Computed values

Crystal	Symmetry	Method	Heat of formation [eV per atom]
Co$_3$O$_8$Sr$_3$	#147	r2SCAN+U	-1.97
Cu$_4$Mn$_3$O$_8$	#12	PBE	-1.14